GGA-PBE run on orthorhombic Nb₂O₅ (Cmmm), uniaxial strain ε = +1.2% along [100] finished: energy relative to the unstrained structure = 1.365 meV per atom, stress along the uniaxial loading direction (positive for tension) = 2.571 GPa
GGA-PBE run on TaPbSe2 (P-6m2), -3% uniaxial strain along [11-20] (remark: doubtful) finished: energy relative to the unstrained structure = 8.216 meV per atom
Tersoff (force field) run on monoclinic Ge₃Si₅ (Cm), uniaxial strain ε = -1.5% along [100] finished: energy relative to the unstrained structure = 2.361 meV per atom, stress along the uniaxial loading direction (positive for tension) = -2.404 GPa
WC run on ZrNbN2 (I41/amd), +3% biaxial strain in the (001) plane, other dimensions held (remark: doubtful: it includes the strain energy of another functional's geometry) finished: energy relative to the unstrained structure = 21.35 meV per atom
MACE-MPA-0+D3(BJ) (machine-learned potential) run on hexagonal Zn₅C₂Te (P6̄2m), -3% biaxial strain in (0001), no Poisson relaxation finished: energy relative to the unstrained structure = 11.50 meV per atom, mean biaxial stress (tension positive) = -3.957 GPa
MACE-MPA-0 (machine-learned potential) run on Fe2BSb (P21), +1.5% biaxial strain in the (001) plane finished: energy relative to the unstrained structure = 2.980 meV per atom, mean biaxial stress (tension positive) = 2.270 GPa
PET-OMat-S (machine-learned potential) run on GeSSe, sheet, +1.5% biaxial strain in its plane finished: energy relative to the unstrained structure = 4.468 meV per atom, mean in-plane stress (σxx + σyy)/2 (negative in compression) = 1.292 N/m
PET-OMAD-S (machine-learned potential) run on Ti2HfCN2 (Imm2), +1% uniaxial strain along [100] finished: energy relative to the unstrained structure = 1.320 meV per atom, stress along the uniaxial loading direction (positive for tension) = 4.127 GPa
CHGNet 0.3.0+D3(BJ) (machine-learned potential) run on trigonal WSSe (P3̄m1), uniaxially strained by +1.5% along [112̄0], zero transverse strain finished: energy relative to the unstrained structure = 1.737 meV per atom, stress along the uniaxial loading direction (positive for tension) = 2.077 GPa
PET-OMAD-S (machine-learned potential) run on trigonal In₃NPAs (P3m1), biaxially strained by +1.5% in the (0001) plane finished: energy relative to the unstrained structure = 3.993 meV per atom, mean biaxial stress (tension positive) = 1.829 GPa
GGA-PBEsol run on orthorhombic MoWGeSi₃ (Amm2), biaxially strained by +0.5% in the (100) plane finished: energy relative to the unstrained structure = 1.113 meV per atom, mean biaxial stress (tension positive) = 2.656 GPa
LDA run on orthorhombic In₂O₂ClBr (Pmm2), sheared by +0.75% between the [100] and [001] axes finished: energy relative to the unstrained structure = 0.054 meV per atom, tangential stress = 0.114 GPa
rev-vdW-DF2 run on trigonal Ge₂SbAsTe₅ (P3m1), uniaxially strained by -2.4% along [11̄00], zero transverse strain finished: energy relative to the unstrained structure = 4.984 meV per atom, stress along the uniaxial loading direction (positive for tension) = -2.354 GPa
PET-MAD-S 1.6 (machine-learned potential) run on SnGeTe2, sheet, +4% biaxial strain in its plane (remark: doubtful: it relaxed to a cell whose proportions differ from the given one's by over 8%) finished: energy relative to the unstrained structure = 18.90 meV per atom, mean in-plane stress (σxx + σyy)/2 (negative in compression) = 1.322 N/m
MACE-MPA-0 (machine-learned potential) run on NiCoO2 (R-3m), +2.25% biaxial strain in the (0001) plane, other dimensions held finished: energy relative to the unstrained structure = 7.479 meV per atom, mean biaxial stress (tension positive) = 4.322 GPa
GGA-PBEsol run on tetragonal Zr₂TiHfO₈ (P4̄2m), uniaxial strain ε = -2% along [001] finished: energy relative to the unstrained structure = 4.628 meV per atom, stress along the uniaxial loading direction (positive for tension) = -7.060 GPa
RPBE+D3 run on cubic AlLaO₃, biaxially strained by +1% in the (111) plane finished: energy relative to the unstrained structure = 2.675 meV per atom, mean biaxial stress (tension positive) = 4.125 GPa
GGA-PBEsol run on trigonal AlCuTe₂ (P3m1), biaxially strained by -3% in the (0001) plane finished: energy relative to the unstrained structure = 17.70 meV per atom, mean biaxial stress (tension positive) = -3.555 GPa
EAM (force field) run on hexagonal close-packed Re, +1.5% biaxial strain in (0001), no Poisson relaxation finished: energy relative to the unstrained structure = 18.44 meV per atom, mean biaxial stress (tension positive) = 13.06 GPa
PET-OMAD-S (machine-learned potential) run on rhombohedral Al₉Sr₅ (R3̄m), biaxially strained by -1% in the (0001) plane finished: energy relative to the unstrained structure = 1.402 meV per atom, mean biaxial stress (tension positive) = -0.925 GPa
PET-MAD-S 1.6 (machine-learned potential) run on HfZr3N4 (C2/m), -3% uniaxial strain along [100] finished: energy relative to the unstrained structure = 8.867 meV per atom, stress along the uniaxial loading direction (positive for tension) = -7.851 GPa
MACE-MPA-0+D3(BJ) (machine-learned potential) run on Hg4SeTe3 (R3m), +1% uniaxial strain along [0001], other dimensions held finished: energy relative to the unstrained structure = 0.667 meV per atom, stress along the uniaxial loading direction (positive for tension) = 0.629 GPa
PET-MAD-S 1.6 (machine-learned potential) run on hexagonal Mo₃TiN₄ (P6̄m2), biaxially strained by +3% in the (112̄0) plane finished: energy relative to the unstrained structure = 29.92 meV per atom, mean biaxial stress (tension positive) = 15.90 GPa
vdW-DF-C09 run on trigonal ZnMgSSe (P3m1), uniaxial strain ε = +1.6% along [0001] finished: energy relative to the unstrained structure = 1.522 meV per atom, stress along the uniaxial loading direction (positive for tension) = 1.364 GPa
PET-OMat-S (machine-learned potential) run on tetragonal TaAlBa₂O₆ (P4/mmm), +2% biaxial strain in (100), no Poisson relaxation finished: energy relative to the unstrained structure = 10.75 meV per atom, mean biaxial stress (tension positive) = 6.144 GPa
GGA-PBEsol run on monoclinic Sc₂YLaO₆ (Cm), uniaxial strain ε = +0.75% along [100] finished: energy relative to the unstrained structure = 0.232 meV per atom, stress along the uniaxial loading direction (positive for tension) = 0.976 GPa
PET-OMAD-S (machine-learned potential) run on Sn₂GeMgO₄, two-dimensional crystal, uniaxially strained by +0.8% along a shortest lattice vector finished: energy relative to the unstrained structure = 0.221 meV per atom, uniaxial stress as force per unit width (positive for tension) = 0.255 N/m
GGA-PBE run on WS₂, two-dimensional crystal, strained -2% along both in-plane axes finished: energy relative to the unstrained structure = 13.83 meV per atom, mean in-plane stress (σxx + σyy)/2 (negative in compression) = -3.836 N/m
rigid-ion Morse (force field) run on rutile SnO2 (P42/mnm), -3% uniaxial strain along [001] finished: energy relative to the unstrained structure = 12.40 meV per atom, stress along the uniaxial loading direction (positive for tension) = -11.17 GPa
GGA-PBE run on rhombohedral Mg₂PCl (R3m), biaxially strained by +1.2% in the (0001) plane finished: energy relative to the unstrained structure = 2.127 meV per atom, mean biaxial stress (tension positive) = 1.083 GPa
GGA-PBEsol run on Zr₂SSe₂Te, two-dimensional crystal, strained -1% along both in-plane axes finished: energy relative to the unstrained structure = 1.832 meV per atom, mean in-plane stress (σxx + σyy)/2 (negative in compression) = -0.690 N/m
PBE+D3(BJ) run on hexagonal MoW₃S₈ (P6̄m2), uniaxially strained by +1% along [11̄00], zero transverse strain finished: energy relative to the unstrained structure = 1.315 meV per atom, stress along the uniaxial loading direction (positive for tension) = 2.393 GPa